According to HSE06+D3(BJ), Ge2S2SeTe [Pm] (+1% biaxial strain in the (100) plane) has an average DOS within approximately ±0.2 eV of the Fermi level of 0.202 states/eV per atom.

Experimentally, MnS2 (Pa-3) has an ordered moment of 5 μB (for Mn, 4.2 K). According to DFT-LDA, MnS2 [P42/mnm] has an average DOS within approximately ±0.2 eV of the Fermi level of 0.776 states/eV per atom and a highest spin moment of any atom of 1.535 μ_B.

According to PBEsol+SOC, Fe7Pt [I4/mmm] has an average DOS within approximately ±0.2 eV of the Fermi level of 0.604 states/eV per atom, a highest spin moment of any atom of 2.672 μ_B and a largest single-atom μ_orb (magnitude) of 0.101 μ_B.

At the DFT (PBEsol) level, WAs2 [I4/mcm] shows an average DOS within approximately ±0.2 eV of the Fermi level of 0.581 states/eV per atom, a VRH shear modulus G of 81.59 GPa, a polycrystalline Young's modulus (Hill) of 211.9 GPa, an elastic constant C11 of 302.9 GPa, an elastic constant C12 of 83.45 GPa and an elastic constant C13 of 136.8 GPa.

At the DFT (PBEsol) level, La4Se3Sn [I4/mmm] shows an average DOS within approximately ±0.2 eV of the Fermi level of 0.443 states/eV per atom.

According to rev-vdW-DF2, V2CrS4Se2 [P3m1] (+2.25% biaxial strain in the (0001) plane) has an average DOS within approximately ±0.2 eV of the Fermi level of 0.478 states/eV per atom, a spin polarization P close to the Fermi level of -47.97 %, a highest spin moment of any atom of 0.713 μ_B, an E_strained − E_unstrained of 10.98 meV atom⁻¹ and an average in-plane stress (tensile positive) of 4.288 GPa.

According to DFT (PBEsol), Mg3Au2Zn [Cmmm] (remark: doubtful: the k-mesh, or the interpolation on it, may be too coarse) has an average DOS within approximately ±0.2 eV of the Fermi level of 0.267 states/eV per atom.

According to BEEF-vdW, Sc2ZrTiCo4 [P4/mmm] (+2.4% biaxial strain in the (100) plane) has an average DOS within approximately ±0.2 eV of the Fermi level of 0.498 states/eV per atom, a spin polarization P close to the Fermi level of 54.33 % and a highest spin moment of any atom of 0.940 μ_B.

According to optB88-vdW, CaIrPtSn4Sr [Amm2] has an average DOS within approximately ±0.2 eV of the Fermi level of 0.403 states/eV per atom.

At the DFT-LDA level, InLa2O2 [I4/mmm] (remark: doubtful: it relaxed to a cell whose proportions differ from the given one's by over 8%) shows an average DOS within approximately ±0.2 eV of the Fermi level of 0.950 states/eV per atom.

At the DFT (r2SCAN) level, MgNi8 [I4/mmm] (constrained to the Ni8Al lattice) shows an average DOS within approximately ±0.2 eV of the Fermi level of 1.039 states/eV per atom, a spin polarization P close to the Fermi level of -68.95 %, a VRH shear modulus G of 99.69 GPa, a polycrystalline Young's modulus (Hill) of 257.9 GPa, an elastic constant C11 of 372.4 GPa and an elastic constant C12 of 82.00 GPa.

According to DFT (PBEsol), C2HfTi2 [P3m1] (pressure: 5 GPa) has an average DOS within approximately ±0.2 eV of the Fermi level of 0.359 states/eV per atom.